At the HSE06 hybrid DFT level, C22H26CuF6N6O2Si [P-1] shows a max abs(m) in Cu atomic spheres of 0.72 μB.